Computed values

Task: estimate the r2SCAN meta-GGA result for the (100) surface of Ga<sub>3</sub>Se<sub>4</sub> [P-43m].
Answer: molecular H<sub>2</sub>O adsorption energy (DFT, r2SCAN) -0.69 eV

Task: estimate the r2SCAN meta-GGA result for the (10-10) surface of GaCr<sub>3</sub>C<sub>2</sub> [P6<sub>3</sub>/mmc].
Answer: molecular H<sub>2</sub>O adsorption energy (DFT, r2SCAN) -0.67 eV

Q: What does r2SCAN meta-GGA give for the (0001) surface of diniobium carbide (Nb<sub>2</sub>C) [P-3m1]?
A: The molecular H<sub>2</sub>O adsorption energy (DFT, r2SCAN) is -0.74 eV.

Task: estimate the r2SCAN meta-GGA result for the (11-21) surface of Pd<sub>2</sub>As [P-62m].
Answer: molecular H<sub>2</sub>O adsorption energy (DFT, r2SCAN) -0.31 eV

Q: What does r2SCAN meta-GGA give for the (01-12) surface of In<sub>2</sub>BiTe<sub>3</sub> [P-3m1]?
A: The molecular H<sub>2</sub>O adsorption energy (DFT, r2SCAN) is -0.44 eV.

Q: What does r2SCAN meta-GGA give for the (11-21) surface of C40 NbSi2 [P6222]?
A: The molecular H<sub>2</sub>O adsorption energy (DFT, r2SCAN) is -1.02 eV.

Q: What does r2SCAN meta-GGA give for the (130) surface of ZnTi<sub>3</sub>N [Cmcm]?
A: The molecular H<sub>2</sub>O adsorption energy (DFT, r2SCAN) is -0.98 eV.

Task: estimate the r2SCAN meta-GGA result for the (001) surface of ordered TaW<sub>2.5</sub>Mo<sub>2.5</sub> [C2/m].
Answer: molecular H<sub>2</sub>O adsorption energy (DFT, r2SCAN) -0.79 eV

Q: What does r2SCAN meta-GGA give for the (11-1) surface of Ir<sub>3</sub>Ge<sub>4</sub> [C2/m]?
A: The molecular H<sub>2</sub>O adsorption energy (DFT, r2SCAN) is -0.43 eV.

Task: estimate the r2SCAN meta-GGA result for the (10-12) surface of SnAgEr [P6<sub>3</sub>mc].
Answer: molecular H<sub>2</sub>O adsorption energy (DFT, r2SCAN) -1.14 eV

Task: estimate the r2SCAN meta-GGA result for the (0001) surface of Fe<sub>6</sub>LiGe<sub>5</sub> [R-3m].
Answer: molecular H<sub>2</sub>O adsorption energy (DFT, r2SCAN) -0.43 eV

Q: What does r2SCAN meta-GGA give for the (120) surface of Ga<sub>2</sub>RuNp [P2<sub>1</sub>/m]?
A: The molecular H<sub>2</sub>O adsorption energy (DFT, r2SCAN) is -0.85 eV.